Calculated properties

Nb3ReS8 (R3m); GFN1-xTB (tight binding); volume: 16 Å³ per atom
hexagonal boron monoarsenide (BAs) (P6₃/mmc); SevenNet-l3i5 (machine-learned potential) (remark: doubtful: it includes the strain energy of another functional's geometry); formation energy: 0.4 eV per atom
K2AuMnF6 (Fm-3m), on the lattice of K2AgMnF6; GGA-PBE; density of states within about 0.2 eV of the Fermi level: 0.137 states/eV per atom; spin polarisation near the Fermi level: 100 %; largest spin moment on one atom: 3.714 μB
tetragonal calcium wolframate (CaWO₄) (I4₁/a), -3% equibiaxial strain in (001), other strain components zero; HSE06@PBE; calculated band gap: 5.8 eV